First-principles data

crystal	space group	theory	computed energy gap [eV]
GaB2	P6/mmm	HSE	0.00
Cd$_{5}$Zn$_{2}$Se$_{7}$	#160	HSE	1.59